Computed values

| Crystal | Symmetry | Case | Theory | Remark | Result |
|---|---|---|---|---|---|
| Pt | Fm3̄m | Mo solute substituting for Pt at the 60° dislocation with Burgers vector 1/2⟨110⟩, Burgers vector 1/2⟨110⟩, line along ⟨110⟩, glide plane (111), one defect per 8.3 Å of line | GGA-PBEsol | - | distance from Mo to its nearest atom (in the bulk) 2.73 Å; Löwdin charge of Mo (in the bulk) 0.22 e |
| isolated Mo atom dissolved in compacted a-SiO₂ | - | charge +3, mean over cells' lowest sites | r²SCAN | this method missed its lab check; the glass is a bond-switching model | distance from Mo to its nearest atom 2.02 Å |